First-principles data

low-density amorphous SiO2, one HCl molecule, at one supercell's bottleneck, ringed by 9 Si and 9 O atoms and centred 2.44 Å from the nearest atom of the empty host, with a closest H–O contact of 1.67 Å by r²SCAN on r²SCAN+rVV10 geometries (remark: not checked against measurements; the glass is a bond-switching model; the top is approximate, as no saddle converged) => overall permeation barrier along the optimal minimum-energy path (MEP) through the glass, referenced to the isolated gas species 0.14 eV, overall diffusion barrier along the optimal minimum-energy path (MEP) through the glass, referenced to the lowest-energy site 0.35 eV